Simulation summary

formula, symmetry, case, method, result, lab value
rhombohedral Nb₁₀Ta₅Ba₂O₃₂, "R3, rhombohedral", -, r²SCAN, shear modulus 62 GPa; Young's modulus (Y) 163 GPa, -
rhombohedral silver vanadium trioxide, "R3c, rhombohedral", -, r2SCAN+U, density ρ 6.14 g/cm³; formation energy with respect to competing phases 93 meV atom⁻¹, AgVO3 (orthorhombic): density = 5200 kg/m³
LaTa2O6, P4/mmm, -, r²SCAN, lowest plasma energy Ep over electric-field directions 2.39 eV; middle principal plasma frequency normalised by the highest 1; solar absorptance of a flat surface 69 %; daylight transmittance at a film thickness of 10 nm 91 %; plasmonic figure of merit −ε′/ε″ at 633 nm 0.00; reflectance (633 nm) 7 %, -
tetragonal AgTcSc₂, "P4/mmm, tetragonal", -, r²SCAN, bulk modulus K 101 GPa, -
orthorhombic ordered CdSb₀.₅As₀.₅, "P2₁2₁2₁, orthorhombic", "temperature: 600, bands: hse06, carriers: electrons, doping: 19", r2SCAN's bands fitted to HSE06's (with spin-orbit coupling), "band-gap energy of the bands employed, from HSE06 with spin-orbit coupling (SOC) 0.35 eV", -
Mg3ZnTi4O12, R3, -, r²SCAN, bulk modulus K 183 GPa, -
cubic TaK₂SbO₆, "P23, cubic", -, r²SCAN, r2SCAN high-frequency relative permittivity 3.38, -
Rh6VO4(PO4)5, Amm2, -, r2SCAN with spin-orbit coupling, r²SCAN spin-splitting energy ΔE at the CBM 1 meV; r2SCAN k-linear spin-splitting coefficient at the CBM 0.04 eV Å; Rashba character of the spin texture around the conduction band minimum in r²SCAN 0.00 %; valence-band-edge valley splitting calculated with r²SCAN 0.000 meV, -
monoclinic Cd₂Ge₃TeS₅, "Cc, monoclinic", -, r²SCAN, density ρ 4.12 g/cm³; formation energy with respect to competing phases 93 meV atom⁻¹; E_coh per atom 3.17 eV per atom, -
B3ON2H, Cm, -, HSE06, calculated energy band gap 6.2 eV, -
cubic NbSnBaRbO₆, "F4̄3m, cubic", -, DD-r2SCANH with spin-orbit coupling, "smallest vertical gap relative to the band gap Eg, both from DD-r2SCANH 0.05 eV", -
hexagonal ReW₂C₃, "P6̄2c, hexagonal", -, PBEsol, bulk modulus K 423 GPa, -